When Pnma Ni2Si(001) on F-43m AlSb(110) is calculated with r2SCAN+rVV10 (remark: this method failed a lab check: work of separation), the ideal work of separation (W_sep) is 2.14 J/m^2.
We ran r²SCAN on LuBO3 (P63/m) and found that its r2SCAN-calculated ε_inf is 3.54.
We ran r2SCAN+rVV10 with HSE06 band edges on P42/mnm RuO2(100) on I41/amd ZrSiO4(100), fit 3 (remark: this method failed a lab check: a barrier's change between two metals on one substrate) and found that its electron injection barrier is 3.13 eV and its hole injection barrier is 3.36 eV.
We ran r2SCAN+rVV10 on cubic InP(110)/tetragonal CdSnP2(101), lattice match 3 and found that its ideal work of separation (W_sep) is 0.964 J/m^2, its shortest interfacial contact distance is 2.19 angstrom and its interface dipole potential is 0.421 eV.